BaSrFe4P3Br3 [Amm2, #38]; DFT-LDA; DOS near EF (about ±0.4 eV) 0.729 states/eV per atom; spin polarization near the Fermi level -26.92 %; largest on-site spin moment 2.112 μB
fcc Ir [Fm-3m]; GGA-PBEsol; DOS near EF (about ±0.4 eV) 0.994 states/eV per atom
Mn8Ru4SiGe3 [P-43m, #215]; vdW-DF (remark: doubtful); DOS near EF (about ±0.4 eV) 0.500 states/eV per atom; largest on-site spin moment 2.700 μB
Ta2WMoP4 [Cm, #8], As on the P site (As_P) (next to 2 Mo and 4 Ta), 12.5% As doping; GGA-PBE; DOS near EF (about ±0.4 eV) 0.411 states/eV per atom
B8 AlP, at a (0001) biaxial strain of -0.5%; r2SCAN meta-GGA (remark: doubtful); DOS near EF (about ±0.4 eV) 0.131 states/eV per atom
V2MnFe [P4/mmm, #123], neutral Fe-on-Mn antisite defect (Fe_Mn), 32-atom host supercell; r2SCAN meta-GGA (remark: doubtful); DOS near EF (about ±0.4 eV) 0.760 states/eV per atom; spin polarization near the Fermi level 22.62 %; total magnetic moment per cell 8.21 μB; largest on-site spin moment 2.295 μB
Ni2B [I4/mcm, #140], Pt on the Ni site (Pt_Ni), sublattice concentration 1/16; optB88-vdW; DOS near EF (about ±0.4 eV) 0.636 states/eV per atom
Pt5Pd3 [P2/m, #10], In on the Pd site (In_Pd) (next to 6 Pd and 6 Pt), 16.7% In doping; GGA-PBE (remark: doubtful); DOS near EF (about ±0.4 eV) 1.217 states/eV per atom